First-principles data

Compound, Case, Method, Remark, WF [eV]
STeTi, "nanosheet, isotropic in-plane strain of +2%", RPBE, doubtful, 4.9
ScNbSe2Te2, sheet, GGA-PBE, -, 5.1
CdCu3O4, nanosheet, GGA-PBEsol, doubtful, 5.1
CNb2O2, nanosheet, rSCAN, -, 5.9
NiTe, "sheet, on the lattice of CuTe", LDA, -, 4.6
HfVSe4, sheet, GGA-PBE, doubtful, 5.1
Se2Ta, nanosheet, r²SCAN, -, 5.5
MoSe4Zr, "nanosheet, in the MoReSe4 lattice", rev-vdW-DF2, -, 5.5
AlSe2TaTe2, nanosheet, GGA-PBE, doubtful, 4.9
C2CoN2S2, nanosheet, LDA, -, 4.6
Te2W, "nanosheet, uniaxial strain of +3% in the sheet plane, transverse to the shortest primitive vector", GGA-PBE, -, 4.3
S4Sc2Zn, nanosheet, PBE+D3(BJ), doubtful, 6.8